Computed values

Compound, Method, Remark, Thermochemical onset at 0 K [eV]
the gas-phase dissociative ionization e⁻ + MnBr3 → MnBr2 + Br⁺ + 2 e⁻, B2GP-PLYP-D3(BJ)//ωB97X-D3(BJ), not checked against measurements, 12.62